| Compound | Symmetry | Case | Theory | Remark | Surface formation energy [J/m2] |
|---|---|---|---|---|---|
| Sc8Te(10-10) | P-62m, no. 189 | film 7.2 angstroms in thickness | HSE | doubtful: it includes the strain energy of another functional's geometry | 1.41 |
| Y5Pd4In | P4/mmm | (101) surface, 3.4 Å film | GGA-PBEsol | - | 1.45 |
| IrRu2Si3(110) | P4/mmm, no. 123 | film 4.2 angstroms in thickness | TM | doubtful: it includes the strain energy of another functional's geometry | 1.91 |
| Y2Se3(0001) | R-3c, no. 167 | film 9.6 angstroms in thickness | HSE | - | 0.17 |
| SrMgNiGa | R3m | (11-20) surface, 4.2 Å film | MS-PBEl | doubtful: it includes the strain energy of another functional's geometry | 0.82 |
| IrRu3Hf4(100) | I4/mmm, no. 139 | film 11.4 angstroms in thickness | r²SCAN | - | 2.15 |
| Hf4C2SbAs(11-20) | P-6m2, no. 187 | film 5.1 angstroms in thickness | GGA-PBEsol | - | 2.22 |
| β-OsP4(001) | P-1, no. 2 | film 11.7 angstroms in thickness | r²SCAN | - | 1.76 |
| ordered In0.6Ga0.4As0.6Sb0.4(100) | Imm2, no. 44 | film 8.6 angstroms in thickness | r²SCAN | - | 0.47 |
| Au2Ag12In5 | C2/m | (100) surface, 13.1 Å film | PET-OMat-S (machine-learned potential) | - | 0.54 |
| AlGa2P2Sb(100) | Imm2, no. 44 | film 8.0 angstroms in thickness | GGA-PBEsol | - | 0.70 |
| ordered Ga0.25Al0.75As0.5Sb0.5(11-20) | P3m1, no. 156 | film 10.4 angstroms in thickness | r²SCAN | - | 0.54 |
| Cu5NiPt2(11-20) | R3m, no. 160 | film 3.9 angstroms in thickness | PET-OMat-S (machine-learned potential) | - | 1.85 |
| CrMo2VN4(11-20) | P-6m2, no. 187 | film 4.1 angstroms in thickness | r2SCAN+rVV10 | - | 3.12 |
| Ta2WMo | P4mm | (110) surface, 6.8 Å film | GGA-PBEsol | - | 3.15 |
| Cd2OSe(100) | Cmc21, no. 36 | film 3.7 angstroms in thickness | DFT-LDA | doubtful: it includes the strain energy of another functional's geometry | 0.54 |
| Mo2V5(100) | C2/m, no. 12 | film 13.4 angstroms in thickness | HSE | doubtful: it includes the strain energy of another functional's geometry | 3.13 |
| La8Ir3 | R-3 | (0001) surface, 12.2 Å film | r²SCAN | - | 0.80 |
| Hf2Al | I4/mcm | (100) surface, 13.5 Å film | r2SCAN+rVV10+SOC | doubtful: it includes the strain energy of another functional's geometry | 2.39 |
| Cu2Ni3Co(11-20) | P3m1, no. 156 | film 6.2 angstroms in thickness | r²SCAN | - | 2.27 |
| Bi2SnBa2(001) | Immm, no. 71 | film 10.2 angstroms in thickness | PET-OMat-S (machine-learned potential) | - | 0.48 |
| Al4PtIr3(110) | P4/mmm, no. 123 | film 8.2 angstroms in thickness | HSE | doubtful: it includes the strain energy of another functional's geometry | 2.27 |
| CdSiSb2 | I-42d | (110) surface, 6.7 Å film | WC | doubtful: it includes the strain energy of another functional's geometry | 0.54 |
| Ag3Al5 | P4/mmm | (110) surface, 6.1 Å film | EAM (force field) | - | 0.95 |